First-principles data

According to DFT-PBEsol, the band of the O-H stretch of OH bonded to Si (2 modes per cell) on a-SiO$_{2}$ (4.1 OH/nm²) (slab model with a cell area of 1.5 nm²) (remark: such values missed their lab check in r2SCAN+rVV10; one small patch, and a learned potential made the glass) has an intensity-weighted mean harmonic frequency of 3742 cm⁻¹. According to r2SCAN+rVV10, the band of the Si-H stretch of SiH bonded to three Si (3 modes per cell) at the reacting site before the step Si-H* + SiMe3(NMe2) → Si-SiMe3* + HNMe2 on Si(110), with one H on each top Si atom (1.3 nm² cell) has an intensity-weighted mean harmonic frequency of 2143 cm⁻¹, an anharmonic frequency (Morse estimate) of 2063 cm⁻¹ and a harmonic wavenumber after deuteration (H → D) of 1541 cm⁻¹. According to ωB97X-D3(BJ), gaseous ScO(OH)⁻ (doublet, anion of: hydroxooxoscandium) has a harmonic wavenumber of normal mode 1 of 6 in order of increasing frequency of 176 cm⁻¹, a harmonic wavenumber of normal mode 2 of 6 in order of increasing frequency of 395 cm⁻¹, a harmonic wavenumber of normal mode 3 of 6 in order of increasing frequency of 410 cm⁻¹, a harmonic wavenumber of normal mode 4 of 6 in order of increasing frequency of 575 cm⁻¹, a harmonic wavenumber of normal mode 5 of 6 in order of increasing frequency of 908 cm⁻¹ and a harmonic wavenumber of normal mode 6 of 6 in order of increasing frequency of 3950 cm⁻¹. At the DFT-r2SCAN level, Si on Hf's site next to interstitial N in monoclinic HfO2 in P21/c (charge -1, at a 4-fold site of O, C1 symmetry, local vibrational mode: the 4th highest of 4, shared by the defect's Si and N) (remark: its lab check passed, but had no case like this; may lie within the host's longitudinal optical band) shows a harmonic frequency ω of 846 cm⁻¹, a harmonic vibrational frequency with silicon-30 substituted for the defect's silicon-28 atom of 840 cm⁻¹ and a localised-mode wavenumber in the harmonic approximation for ¹⁵N rather than ¹⁴N on the defect's N site of 834 cm⁻¹. At the r2SCAN+rVV10 level, a gain peak (mostly the O-H stretch of OH bonded to two Al; the higher in wavenumber of 2 such) in the infrared difference spectrum (after less before, reacting groups only, field normal to the surface, 20 cm-1 line width) of the step O-H* + O-HfCl3* → (O)2HfCl2* + HCl (earlier: HfCl4 binds at O-H and loses Cl as HCl) on OH-terminated α-Al$_{2}$O$_{3}$(0001) with 15.3 bridging OH nm⁻² (slab model with a cell area of 1.4 nm²) (remark: such values missed their lab check in r2SCAN+rVV10; the product may have lower forms) shows a harmonic frequency ω of 3835 cm⁻¹. At the r2SCAN+rVV10 level, the band of the C-C stretch of CH bonded to two C and Hf (mixed with the skeletal bend at Hf bonded to five C and three N; the lower in wavenumber of 2 such; one mode per cell) at the reacting site after the step N-H* + HfCp(NMe2)3 → N-Hf(C5H5)(NMe2)2* + HNMe2 on β-Si3N4(0001) with 6.0 NH2 and 6.0 NH per nm² (1.5 nm² cell) (remark: such values missed their lab check in r2SCAN+rVV10; the product may have lower forms) shows a harmonic frequency ω of 1152 cm⁻¹ and a harmonic wavenumber after deuteration (H → D) of 1093 cm⁻¹. According to HSE06 at r2SCAN's lattice, a Si dopant on a N site (SiN) in wurtzite GaN in P6$_{3}$mc, No. 186 (charge -1, C3v symmetry, local vibrational mode: the 2nd highest of 2, in a phonon gap) (remark: its lab check passed, but had no case like this) has a harmonic frequency ω of 513 cm⁻¹. At the DFT-r2SCAN level, a Si dopant on a Ga site paired with a Si dopant on a Ga site (SiGa–SiGa) in monoclinic ZnGaInO$_{4}$ in P2/m, No. 10 (Ga and Zn ordered in rows, charge +2, Ci but nearly C2h symmetry, local vibrational mode: the highest of 8) (remark: its lab check passed, but had no case like this) shows a harmonic frequency ω of 941 cm⁻¹ and a harmonic frequency with ³⁰Si replacing ²⁸Si at both Si sites of the defect of 929 cm⁻¹. At the DFT-r2SCAN level, H in an interstitial position (H$_\text{i}$) in monoclinic ordered Hf$_{0.5}$Zr$_{0.5}$O$_{2}$ in Pc, No. 7 (polar orthorhombic phase, Hf and Zr in alternate (001) planes, charge -1, C1 symmetry, local vibrational mode: the 2nd highest of 3) shows a harmonic frequency ω of 1301 cm⁻¹, an ω$_{harm}$ (96-site cell, 1 k-point) of 1316 cm⁻¹ and a harmonic LVM frequency ω after D-for-H substitution at the defect of 942 cm⁻¹. At the DFT-PBEsol level, the band of the C-N stretch of NH bonded to C and Ru (mixed with the bend of CH bonded to two C and Ru; one mode per cell) at the reacting site after the step aniline → NHPh* + H* (aniline dissociates at a bond to H) on bare Ru(0001) (1.0 nm² cell) (remark: such values missed their lab check in r2SCAN+rVV10; the product may have lower forms) shows a harmonic frequency ω of 1236 cm⁻¹. According to ωB97X-D3(BJ), gaseous NCl2Br⁺ (doublet, cation of: bromodichloroamine) has a harmonic wavenumber of normal mode 1 of 6 in order of increasing frequency of 192 cm⁻¹, a harmonic wavenumber of normal mode 2 of 6 in order of increasing frequency of 236 cm⁻¹, a harmonic wavenumber of normal mode 3 of 6 in order of increasing frequency of 256 cm⁻¹, a harmonic wavenumber of normal mode 4 of 6 in order of increasing frequency of 457 cm⁻¹, a harmonic wavenumber of normal mode 5 of 6 in order of increasing frequency of 877 cm⁻¹ and a harmonic wavenumber of normal mode 6 of 6 in order of increasing frequency of 924 cm⁻¹. According to DFT-r2SCAN, a N dopant on a Te site paired with H in an interstitial position (N$_\text{Te}$–H$_\text{i}$) in sphalerite ZnTe (charge 0, C3v symmetry, local vibrational mode: the highest of 5, mainly a stretch of N-H) has a harmonic frequency ω of 3347 cm⁻¹, an ω$_{harm}$ (64-site cell, 1 k-point) of 3360 cm⁻¹, a harmonic LVM frequency ω after D-for-H substitution at the defect of 2443 cm⁻¹ and a localised-mode wavenumber in the harmonic approximation for ¹⁵N rather than ¹⁴N on the defect's N site of 3340 cm⁻¹.